Simulation summary

At the DFT (r2SCAN) level, MgGa4O7 [C2/c] (at 600 K) shows an a-axis lattice thermal conductivity of a single 100 nm grain of 2.4 W m-1 K-1, a phonon thermal conductivity in the b direction inside one 100 nm grain of 2.0 W m-1 K-1 and an intragranular κ_lat along the c axis (grain size 100 nm) of 3.6 W m-1 K-1.